According to r2SCAN, BiNi2Y2Sb in R3m, No. 160 has an electron effective mass of 0.74 mₑ. At the SCAN level, a sheet of CdCl2 in R-3m (3 layers) shows an electron effective mass of 0.39 mₑ. According to PBE, HfZrTiGeO8 in Pmmm has an electron effective mass of 0.40 mₑ. At the WC level, SrBiSbO6 in P312 shows an electron effective mass of 0.40 mₑ. According to WC, Sn2GeSi9 in Cm, No. 8 (remark: doubtful: the gap is so narrow that the bands may be inverted) has an electron effective mass of 0.28 mₑ. At the vdW-DF-C09 level, a 2D sheet of MoWS2Te2 in Cm, No. 8 (1 layer) (remark: doubtful) shows an electron effective mass of 0.96 mₑ. At the PBE level, SnSiO4 in P21, No. 4 shows an electron effective mass of 0.61 mₑ. According to LDA, Al4GaScIn2O12 in P1, No. 1 has an electron effective mass of 0.34 mₑ.